First-principles data

1. Rb6Hg3F14 in P3: r2SCAN meta-GGA ⟨V$_{Bader}$⟩(Rb) 26.6 Å³, ⟨V$_{Bader}$⟩(Hg) 21.4 Å³, ⟨V$_{Bader}$⟩(F) 18.0 Å³
2. La$_{2}$PtTe in R3m: r²SCAN+rVV10 real permittivity ε′ at 633 nm 3.1, ε″(633 nm) 3.9
3. La$_{3}$IrSb in Pnma: r²SCAN+rVV10 La 5d orbital occupancy per atom 2.1, centroid of the occupied La 5d PDOS (E$_{F}$ = 0) -2.18 eV, La 4f orbital occupancy per atom 0.2, centroid of the occupied La 4f PDOS (E$_{F}$ = 0) -2.09 eV, Ir 5d orbital occupancy per atom 8.0, centroid of the occupied Ir 5d PDOS (E$_{F}$ = 0) -2.75 eV
4. Rb3TaS4 in Pnma: HSE06 hybrid DFT theoretical energy gap 3.83 eV
5. HfMn$_{10}$Si$_{2}$ in Cmcm: r2SCAN meta-GGA theoretical energy gap 0.00 eV
6. UAsSe in P4/nmm: r2SCAN meta-GGA U 6d orbital occupancy per atom 2.3, U 5f orbital occupancy per atom 3.0, centroid of the occupied U 5f PDOS (E$_{F}$ = 0) -0.57 eV, As 4s orbital occupancy per atom 1.6, centroid of the occupied As 4s PDOS (E$_{F}$ = 0) -10.77 eV, As 4p orbital occupancy per atom 3.3
7. Y6As5 in C2/m: r²SCAN+rVV10 optical absorption per unit volume of a small spherical particle in water between 400 and 700 nm 13 μm²/μm³, optical absorption per unit volume of a small spherical particle in water between 700 and 1350 nm 7.2 μm²/μm³
8. BaIn$_{11}$Ga in C2/m: r2SCAN meta-GGA (remark: metallic, and in good metals electrons carry most of the heat) ratio of bulk to shear moduli (K/G) 5.08, longitudinal wave velocity 2.66 km s⁻¹, shear wave velocity 1.05 km s⁻¹, average speed of sound 1.19 km s⁻¹, Debye temperature θ$_{D}$ 117 K, amorphous limit of the lattice thermal conductivity 0.29 W/m·K
9. Na$_{3}$Cr$_{3}$GeO$_{8}$ in R$\bar{3}$m: r²SCAN+U electron eff. mass (ab plane) 1.2 m0, effective electron mass in the c direction 4.0 m0
10. Ni$_{8}$ZnSn$_{2}$ in Immm: r2SCAN meta-GGA ⟨V$_{Bader}$⟩(Ni) 12.0 Å³, ⟨V$_{Bader}$⟩(Zn) 10.6 Å³, ⟨V$_{Bader}$⟩(Sn) 17.0 Å³
11. LiVPt₆ intermetallic in P4/mmm: r2SCAN meta-GGA V 3d orbital occupancy per atom 3.8, centroid of the occupied V 3d PDOS (E$_{F}$ = 0) -2.57 eV, Pt 5d orbital occupancy per atom 8.9, centroid of the occupied Pt 5d PDOS (E$_{F}$ = 0) -3.69 eV
12. Sr$_{3}$Al$_{2}$As$_{4}$ in C2/c: r²SCAN+rVV10 conduction-band effective mass 0.71 m0
13. ScTi$_{2}$Ni$_{4}$Ge$_{4}$ in Immm: r2SCAN meta-GGA optical absorption per unit volume of a small spherical particle in water between 400 and 700 nm 13 μm²/μm³, optical absorption per unit volume of a small spherical particle in water between 700 and 1350 nm 3.8 μm²/μm³
14. Rh2HfSi in Cmcm: r2SCAN meta-GGA imaginary dielectric function ε$_{2}$ (interband only) at 0.5 eV 26, imaginary dielectric function ε$_{2}$ (interband only) at 0.75 eV 25, imaginary dielectric function ε$_{2}$ (interband only) at 1 eV 24, imaginary dielectric function ε$_{2}$ (interband only) at 1.25 eV 22, imaginary dielectric function ε$_{2}$ (interband only) at 1.5 eV 23, imaginary dielectric function ε$_{2}$ (interband only) at 2 eV 22
15. YBe$_{3}$As$_{3}$ in R$\bar{3}$: r2SCAN meta-GGA electron eff. mass (ab plane) 0.36 m0, effective electron mass in the c direction 1.0 m0
16. FeP3O9 in P-1: r²SCAN+U shifted to the HSE06 gap refractive index for 589 nm light polarised at an angle of 30° to the a-axis 1.67, refractive index at 34° from [001] at a wavelength of 589 nm 1.71, refractive index at 589 nm in a direction 48° from the b axis 1.80
17. Zr11VO24 in Pmm2: r²SCAN+U opposite-spin valence band edge below the VBM 1.25 eV, E$_{CBM}$(opposite spin) − E$_{CBM}$ 0.83 eV
18. Mg3Hf2TiN6 in C2/m: r2SCAN meta-GGA elastic stiffness constant C$_{11}$ 334 GPa, elastic stiffness constant C$_{12}$ 109 GPa, elastic stiffness constant C$_{13}$ 134 GPa, elastic stiffness constant C$_{22}$ 477 GPa, elastic stiffness constant C$_{23}$ 57.7 GPa, elastic stiffness constant C$_{33}$ 409 GPa
19. ordered Cs$_{0.5}$Rb$_{1.5}$ZnH$_{4}$ in P$\bar{3}$m1: r2SCAN meta-GGA Cs 5p orbital occupancy per atom 6.0, cesium 5p band centre (filled states only, valence band top at zero) -7.85 eV, Rb 4p orbital occupancy per atom 6.0, rubidium 4p band centre (filled states only, valence band top at zero) -10.23 eV, Zn 3d orbital occupancy per atom 10, zinc 3d band centre (filled states only, valence band top at zero) -4.80 eV
20. Y2PdZn7 in P-4m2: r2SCAN meta-GGA ΔE$_{f}$ -0.42 eV/atom
21. ZnB₂S₄O₁₆ in P2₁/c: r2SCAN meta-GGA shear modulus G 29.7 GPa, Young's modulus 75.2 GPa, ν 0.27, D$_{calc}$ 2.89 g cm⁻³, inverse volume compressibility 44.2 GPa, Ranganathan–Ostoja-Starzewski anisotropy index 2.1
22. NbCoRhZn in F$\bar{4}$3m: r2SCAN meta-GGA (remark: metallic, and in good metals electrons carry most of the heat) ratio of bulk to shear moduli (K/G) 2.78, longitudinal wave velocity 5.58 km s⁻¹, shear wave velocity 2.75 km s⁻¹, average speed of sound 3.09 km s⁻¹, Debye temperature θ$_{D}$ 382 K, amorphous limit of the lattice thermal conductivity 1.1 W/m·K
23. LaRuIn in Pnma: r2SCAN meta-GGA optical absorption per unit volume of a small spherical particle in water between 400 and 700 nm 13 μm²/μm³, optical absorption per unit volume of a small spherical particle in water between 700 and 1350 nm 4.2 μm²/μm³
24. Pd7Ge2Sb in I4/mmm: r2SCAN meta-GGA real permittivity ε′ at 633 nm -2.7, ε″(633 nm) 19